Calculated properties

C on Si's site with added H near the interface of HfO2 on Si(001), 3.2 Å into the Si from interface 1, the upper (001) face of Si against HfO2 by HSE06 (remark: one site in one model; the passivant doesn't stay bonded at the defect; its depth differs with its charge; not checked against measurements) → binding energy (positive if bound) relative to interstitial H 7.9 Å into the Si (Fermi level at the VBM of Si) 1.97 eV, binding energy (positive if bound) relative to interstitial H 7.9 Å into the Si (Fermi level at mid-gap of Si) 1.97 eV